DFT results

We ran HSE06 on MgCdHg2Se4 (I-42m) (+3% biaxial strain in the (110) plane, other dimensions held) and found that its average distance from each atom to its closest neighbor is 2.665 Å, its shortest bond length from Hg to its first coordination sphere is 2.718 Å and its first-shell Hg bond distance (max.) is 2.733 Å. When VTlAgF6 (F-43m) ((111) biaxial strain, ε_∥ = -4.5%, ε_⊥ = 0) is calculated with r2SCAN, the average distance from each atom to its closest neighbor is 2.005 Å, the shortest bond length from V to its first coordination sphere is 1.834 Å and the first-shell V bond distance (max.) is 1.843 Å. When Nb2Co3Al3 (P4mm) (+2.25% uniaxial strain along [110], other dimensions held) is calculated with r2SCAN, the average distance from each atom to its closest neighbor is 2.568 Å, the shortest bond length from Co to its first coordination sphere is 2.471 Å and the first-shell Co bond distance (max.) is 2.765 Å. When Ga2Au2Ce (I4/mmm) (constrained to the CeAu2Si2 lattice) is calculated with PBEsol, the average distance from each atom to its closest neighbor is 2.593 Å and the ⟨d⟩ from the Ga site to its 5 NNs is 2.493 Å. When brookite titanium dioxide (Pbca) (shear strain of +3.6% between the [001] and [100] directions) is calculated with r2SCAN, the average distance from each atom to its closest neighbor is 1.889 Å, the shortest bond length from Ti to its first coordination sphere is 1.863 Å and the first-shell Ti bond distance (max.) is 2.079 Å. When ScCsH2P2O8 (P21/c) (under uniaxial strain of +4.5% in the [100] direction, other dimensions fixed) is calculated with r2SCAN, the average distance from each atom to its closest neighbor is 1.520 Å, the shortest bond length from P to its first coordination sphere is 1.518 Å and the first-shell P bond distance (max.) is 1.611 Å. We ran PBEsol on Pd2Co (Immm) (up-down-up-down spin configuration) and found that its average distance from each atom to its closest neighbor is 2.620 Å. When TaNbAsP (Cm) (+1.5% shear strain between [100] and [010]) is calculated with r2SCAN, the average distance from each atom to its closest neighbor is 2.554 Å, the shortest bond length from Ta to its first coordination sphere is 2.541 Å and the first-shell Ta bond distance (max.) is 2.632 Å. When ordered Zr1.5Ti0.5NbGe2 (Amm2) (shear strain of +4.5% between the [001] and [010] directions) is calculated with r2SCAN, the average distance from each atom to its closest neighbor is 2.629 Å, the shortest bond length from Zr to its first coordination sphere is 2.708 Å and the first-shell Zr bond distance (max.) is 2.878 Å. We ran r2SCAN on ordered Mg0.25Cd0.25Zn0.5O (R3m) (under uniaxial strain of +2% in the [0001] direction, other dimensions fixed) and found that its average distance from each atom to its closest neighbor is 2.002 Å, its shortest bond length from Mg to its first coordination sphere is 1.982 Å and its first-shell Mg bond distance (max.) is 2.002 Å. We ran r2SCAN on AuRuY (Imma) (constrained to the YRuIr lattice) and found that its average distance from each atom to its closest neighbor is 2.768 Å and its ⟨d⟩ from the Au site to its 6 NNs is 2.684 Å. We ran r2SCAN on Ag2ScO4 (I41/a) ((001) biaxial strain, ε_∥ = +2%, ε_⊥ = 0) and found that its average distance from each atom to its closest neighbor is 2.111 Å, its shortest bond length from O to its first coordination sphere is 2.087 Å and its first-shell O bond distance (max.) is 2.359 Å. When Cu2RuAl2 (I4/mmm) (constrained to the Al2CoCu2 lattice) is calculated with PBEsol, the average distance from each atom to its closest neighbor is 2.480 Å and the ⟨d⟩ from the Ru site to its 14 NNs is 2.666 Å. When Pt4Ti3Mg (R-3m) (constrained to the MgTi3Co4 lattice) is calculated with r2SCAN, the average distance from each atom to its closest neighbor is 2.501 Å and the ⟨d⟩ from the Pt site to its 14 NNs is 2.755 Å. When ordered Ge0.2Sn0.8S1.4Se0.6 (P3m1) (constrained to the ZrSn4S7Se3 lattice) is calculated with r2SCAN+rVV10, the average distance from each atom to its closest neighbor is 2.591 Å and the ⟨d⟩ from the Ge site to its 6 NNs is 2.552 Å. When PbCd3S2Te2 (Pm) (constrained to the Cd3HgS2Te2 lattice) is calculated with HSE06, the average distance from each atom to its closest neighbor is 2.665 Å and the ⟨d⟩ from the Pb site to its 4 NNs is 2.938 Å. When Ba2HfTaO6 (P4/mmm) (+2% biaxial strain in the (110) plane, other dimensions held) is calculated with r2SCAN, the average distance from each atom to its closest neighbor is 2.245 Å, the shortest bond length from O to its first coordination sphere is 2.030 Å and the first-shell O bond distance (max.) is 2.135 Å. We ran r2SCAN on Os4LaAs12 (Im-3) (under uniaxial strain of -2.4% in the [111] direction, other dimensions fixed) and found that its average distance from each atom to its closest neighbor is 2.486 Å, its shortest bond length from Os to its first coordination sphere is 2.436 Å and its first-shell Os bond distance (max.) is 2.450 Å. We ran PBEsol on VNbO4 (Cmm2) (spins up-up-down) and found that its average distance from each atom to its closest neighbor is 1.954 Å. When Pb5SnS3Te3 (P3m1) (+2.4% uniaxial strain along [0001], other dimensions held) is calculated with HSE06, the average distance from each atom to its closest neighbor is 3.037 Å, the shortest bond length from Sn to its first coordination sphere is 2.884 Å and the first-shell Sn bond distance (max.) is 3.264 Å. When Mo2Ir3Co3 (Pm) (+1.5% uniaxial strain along [100], other dimensions held) is calculated with r2SCAN, the average distance from each atom to its closest neighbor is 2.598 Å, the shortest bond length from Ir to its first coordination sphere is 2.587 Å and the first-shell Ir bond distance (max.) is 2.815 Å. When Mg2CdY3Cu3 (Amm2) (-2.25% biaxial strain in the (001) plane, other dimensions held) is calculated with r2SCAN, the average distance from each atom to its closest neighbor is 2.769 Å, the shortest bond length from Y to its first coordination sphere is 2.928 Å and the first-shell Y bond distance (max.) is 3.317 Å. When In5AgLa (P4/mmm) ((001) biaxial strain, ε_∥ = -2.25%, ε_⊥ = 0) is calculated with r2SCAN, the average distance from each atom to its closest neighbor is 2.966 Å, the shortest bond length from Ag to its first coordination sphere is 2.838 Å and the first-shell Ag bond distance (max.) is 2.838 Å. We ran r2SCAN on PdVN2 (I-42d) (constrained to the MnPdN2 lattice) and found that its average distance from each atom to its closest neighbor is 1.873 Å and its ⟨d⟩ from the V site to its 4 NNs is 1.801 Å. We ran rVV10 on C3I6 (P-1) (constrained to the C3Br6 lattice) and found that its average distance from each atom to its closest neighbor is 1.921 Å and its average distance from the I site to its first coordination shell is 2.192 Å. We ran r2SCAN on Ta2TiScO8 (P2) (constrained to the LuScTa2O8 lattice) and found that its average distance from each atom to its closest neighbor is 1.980 Å and its ⟨d⟩ from the Ti site to its 6 NNs is 2.113 Å. When ordered Cu2ZnSi0.5Ge0.5Se3Te (Pm) (shear strain of +5.4% between the [010] and [100] directions) is calculated with HSE06, the average distance from each atom to its closest neighbor is 2.409 Å, the shortest bond length from Te to its first coordination sphere is 2.514 Å and the first-shell Te bond distance (max.) is 2.655 Å. We ran PBEsol on ordered PuSe0.25S0.75 (Pm-3m) ((001) biaxial strain, ε_∥ = +2.4%, ε_⊥ = 0) and found that its average distance from each atom to its closest neighbor is 2.789 Å, its shortest bond length from Pu to its first coordination sphere is 2.789 Å and its first-shell Pu bond distance (max.) is 2.856 Å. When HfNbO4 (C2/m) (on the lattice of HfVO4) is calculated with r2SCAN, the average distance from each atom to its closest neighbor is 1.939 Å and the average distance from the Nb site to its first coordination shell is 1.900 Å. When Ga6Co5V (Immm) ((010) biaxial strain, ε_∥ = +3%, ε_⊥ = 0) is calculated with PBEsol, the average distance from each atom to its closest neighbor is 2.506 Å, the shortest bond length from V to its first coordination sphere is 2.592 Å and the first-shell V bond distance (max.) is 2.925 Å. We ran r2SCAN on ordered Cd0.5Zn0.5S0.5Se0.5 (R3m) (shear strain of +3.38% between the [1-100] and [0001] directions) and found that its average distance from each atom to its closest neighbor is 2.437 Å, its shortest bond length from S to its first coordination sphere is 2.322 Å and its first-shell S bond distance (max.) is 2.524 Å. When In2HfF8 (C2/m) is calculated with PBEsol (remark: doubtful), the average distance from each atom to its closest neighbor is 2.026 Å and the angle between the a and c axes of the conventional cell is 90.11 °.